DFT results

Rb2PoBr6 (Fm-3m), tellurium substituting for polonium (Te_Po), site fraction 1/4 | r²SCAN | substitutional energy: 0.68 eV
TaNb2WS8 (R3m), bromine substituting for sulfur (Br_S) (site 5 of 8), site fraction 1/24 | r2SCAN+D3(BJ) | cell parameter a: 3.291 Å | c: 73.25 Å | avg. dopant–NN distance (3 neighbors): 2.659 Å | lattice volume change on a per-atom basis: 0.722 %